Calculated properties

LDA on r²SCAN+rVV10 geometries predicts that a free-standing (001) film of 6 cation layers cut from monoclinic (P21/c) ZrO2 (with 2 H2O taken up on each face per 27 Å² cell) (remark: not checked against measurements; sensitive to the arrangement of H) has a magnitude of the vacuum potential step across the slab of 0.01 eV.

LDA on r²SCAN+rVV10 geometries gives a free-standing (001) film of 6 cation layers cut from monoclinic (P21/c) HfO2 (with 2 H2O taken up on each face per 26 Å² cell) (remark: not checked against measurements; sensitive to the arrangement of H) a magnitude of the vacuum potential step across the slab of 0.01 eV.

LDA on r²SCAN+rVV10 geometries predicts that a free-standing (112) slab of tetragonal (P42/nmc) Hf$_{0.5}$Zr$_{0.5}$O$_{2}$ with 8 cation layers (indexed with a = 3.6 Å, b = 3.6 Å, c = 5.2 Å, alternating Hf/Zr layers, coverage of 3 H$_{2}$O per 37 Å² surface cell on each side) (remark: not checked against measurements; it may have no barrier to the lower form; some molecules are loosely bound and turn easily; sensitive to the arrangement of H; only metastable) has a magnitude of the vacuum potential step across the slab of 0.01 eV.